Within PBEsol+DMFT, Ni3ZnSi2 (P6/mmm) is found to have a largest long-lived d-shell local moment in the paramagnetic state of 0.040 μ_B, a largest instantaneous d-shell magnetic moment of 0.947 μ_B and a quasiparticle mass enhancement factor m*/m_b of 1.179. Ba1 F1 Na1 Se1 (P4/nmm, No. 129) was studied in DFT-r2SCAN, where its volume per atom equals 24.3 Å3/atom. Within DFT-r2SCAN, Cd2 Hg1 Se3 (Cc, No. 9) ((001) plane strained biaxially by -1.5%) is found to have a lattice parameter a of 7.418 angstrom, a lattice parameter b of 12.85 angstrom, a length of lattice vector c of 7.616 angstrom, a crystal density of 6.410 g/cc, a ⟨d_NN⟩ of 2.642 angstrom and a shortest Hg nearest-neighbour distance of 2.660 angstrom. V2RhSi2 (P4/mbm) was studied in DFT-PBEsol, where its room-temperature resistivity equals 67.6 μΩ-cm.